Simulation summary

When InGaAlP3 (Imm2, No. 44) is calculated with PET-MAD-S 1.6 (machine-learned potential), the formation energy is -0.52 eV per atom.
We ran r²SCAN on AuCu3Sn4 (Pmma) and found that its formation energy is -0.01 eV per atom.
We ran SevenNet-0 (machine-learned potential) on brookite titania (biaxially strained by +0.5% in the (001) plane) and found that its energy relative to the unstrained cell is 0.478 meV/atom and its mean in-plane stress, positive in tension is 1.329 GPa.
When EuPb3 (P4/mmm) is calculated with LDA (remark: doubtful), the density of states within about 0.4 eV of the Fermi level is 0.433 states/eV per atom.